First-principles data

[AFQMC on cohesion (against r²SCAN)] Ba4SnC3 (space group #12): cohesive energy correction ΔE_coh from AFQMC = -0.18 eV atom⁻¹
[AFQMC on cohesion (against r²SCAN+rVV10)] MoAgAsS (space group R3m): cohesive energy correction ΔE_coh from AFQMC = 0.13 eV atom⁻¹
[AFQMC on cohesion (against r²SCAN)] LiScRhSb (space group #216): cohesive energy correction ΔE_coh from AFQMC = 0.17 eV atom⁻¹
[AFQMC on cohesion (against r²SCAN)] zinc blende BeO: cohesive energy correction ΔE_coh from AFQMC = -0.14 eV atom⁻¹
[AFQMC on cohesion (against r²SCAN)] SrPb(SeO4)2 (space group I-4): cohesive energy correction ΔE_coh from AFQMC = 0.04 eV atom⁻¹
[AFQMC on cohesion (against r²SCAN)] LiGeBO3 (space group Cc): cohesive energy correction ΔE_coh from AFQMC = -0.01 eV atom⁻¹
[AFQMC on cohesion (against r²SCAN)] PbSnMoO6 (space group #143): cohesive energy correction ΔE_coh from AFQMC = 0.05 eV atom⁻¹
[AFQMC on cohesion (against r²SCAN)] AlSi3C3N (space group #156): cohesive energy correction ΔE_coh from AFQMC = 0.04 eV atom⁻¹
[AFQMC on cohesion (against r²SCAN+rVV10)] CsAlTe2 (space group #15): cohesive energy correction ΔE_coh from AFQMC = -0.10 eV atom⁻¹
[AFQMC on cohesion (against r²SCAN)] PbAl2O4 (space group Ama2): cohesive energy correction ΔE_coh from AFQMC = 0.03 eV atom⁻¹
[AFQMC on cohesion (against r²SCAN)] Zn3MoO6 (space group R3): cohesive energy correction ΔE_coh from AFQMC = -0.03 eV atom⁻¹
[AFQMC on cohesion (against r²SCAN)] rock-salt CdS (space group Fm-3m): cohesive energy correction ΔE_coh from AFQMC = 0.05 eV atom⁻¹